1. orthorhombic Mg₂Ge₂O₄(O₂) (Pmma): DD-RSH-CAM with spin-orbit coupling calculated DD-RSH-CAM minimum direct gap minus fundamental gap 0.07 eV